First-principles data

crystal, case, functional, remark, result
"aqueous cleavage of the Zn-O bond of Zn(OH)(H2O)2-OSn(OH)3 (a cluster model of an oxide of In, Ga, Zn or Sn, such as IGZO or ITO) by H2O2 (keeping its O-O bond)", "3 additional explicit waters, etchant concentration 1 mol/L, via initial coordination of the entering group to the metal", PBE0-D3(BJ)/SMD//B3LYP-D4, "this method missed its lab check; the change with temperature is unreliable; the metal has fewer neighbors than in many solids, so may react far more easily than its film; the metal may hold too few waters; ωB97M-V's barriers on metals are below measured ones; forms with a further bridge, which can be much lower, were left out", per-bond log10 TST rate (rate in s⁻¹) for 1 M etchant at T = 80 °C 6.4
the aqueous oxidation of the Ga-P bond of Ga(OH)2(H2O)-PH2 (a cluster model of GaP) by HO2⁻, "3 further explicit waters, etchant at 1 mol/L, multistep oxidation", PBE0-D3(BJ)/SMD//B3LYP-D4, "this method missed its lab check; the metal has fewer neighbors than in many solids, so may react far more easily than its film; the metal may hold too few waters; ωB97M-V's barriers on metals are below measured ones", per-bond log10 TST rate (rate in s⁻¹) for 1 M etchant at T = 25 °C -3.8
"aqueous Si–Ge hydrolysis (cluster: SiH(OH)₂-GeH₃, model for: SiGe, reagent: H2O, assisting species: H₃PO₄)", "associative pathway, 3 additional explicit waters, etchant concentration 1 mol/L", r²SCAN-D4/SMD//B3LYP-D4, this method missed its lab check; the change with temperature is unreliable; ωB97M-V's barriers for Ge and SiGe are far above those from measured etch rates, per-bond log10 TST rate (rate in s⁻¹) for 1 M etchant at T = 80 °C -0.2; per-bond log10 TST rate (rate in s⁻¹) for 1 M etchant at T = 160 °C 0.3
Si–O bond cleavage in Si(OH)₃-OSi(OH)₂F (a cluster model of SiO₂) by HF together with H₃O⁺ in aqueous solution, "extra explicit H2O: 3, etchant: 1 mol/L, preassociated, mechanism: associative", r²SCAN-D4/SMD//B3LYP-D4, this method missed its lab check; the change with temperature is unreliable; a lower path may exist, "log₁₀(k_TST/s⁻¹) per bond (80 °C, [preassociated etchant] = 1 M) 3.0"